DFT results

TiCoP (titanium cobalt phosphide) (space group Pnma), (001) facet, slab thickness = 13.5 Å / r²SCAN / mean distance to the nearest neighbour: 2.316 Å / distance between the film's outermost nuclei: 12.40 Å / shortest distance between two atoms: 2.165 Å
InGa2AlS6 (indium gallium aluminum sulfide) (space group C2/c), (001) facet, slab thickness = 6.2 Å / r²SCAN / computed band gap: 2.43 eV
TaNb3AsP3 (space group Cm), germanium substituting for phosphorus (Ge_P) (site 5 of 6), substitution level 1/12 / PBEsol (remark: doubtful: it relaxed to a cell whose proportions differ from the given one's by over 8%) / density of states within about 0.4 eV of the Fermi level: 0.339 states/eV per atom
D022 NbAl3 (space group I4/mmm), indium substituting for aluminum (In_Al) (site 2 of 2), 6.67% In substitution / r²SCAN / density of states within about 0.4 eV of the Fermi level: 0.167 states/eV per atom
Mg2CdZnTe4 (magnesium cadmium zinc telluride) (space group R3m) / PBEsol / mean electron mass: 0.12 electron masses
ZrNiGe (zirconium nickel germanide) (space group P4/nmm), (001) facet, slab thickness = 12.8 Å / r²SCAN / mean distance to the nearest neighbour: 2.552 Å / distance between the film's outermost nuclei: 10.13 Å / shortest distance between two atoms: 2.461 Å
Ca2WO3F4 (space group Cc) / PBEsol (remark: doubtful) / hole mass (harmonic mean over directions): 6.915 m_e
Pt5Zn4Ga intermetallic (space group P4/mmm) / PET-OMat-S (machine-learned potential) / volume: 14.7 Å³ per atom
K2Mn3S4 (potassium manganese sulfide) (space group P2/c) / LDA (remark: not the ground state) / largest spin moment on one atom: 4.526 μB
YAgAl intermetallic (space group P-6m2), (11-20) facet, slab thickness = 4.6 Å / r²SCAN / mean distance to the nearest neighbour: 2.778 Å / shortest distance between two atoms: 2.668 Å
Ga2S2Te (space group I4_1md), copper substituting for gallium (Cu_Ga), substitution level 1/16 / PBEsol+DMFT / largest lasting moment of a d shell in the paramagnet: 0.013 μB / largest instantaneous moment of a d shell: 0.218 μB
GeSc2Te4 (space group I-4m2) / vdW-DF3-opt1 / energy of formation: -0.83 eV per atom